Calculated properties

Crystal, Space group, Functional, Unscreened plasma energy of free electrons [eV], Least unscreened plasma energy over polarisations [eV], Lowest plasmon [eV], Sunlight absorbed by an opaque piece [%], Daylight through a 10 nm film [%], Width of hyperbolic range [eV]
SrAuSb, P-6m2, r2SCAN+rVV10, 2.20, 1.66, 11.64, 62, 25, 0.00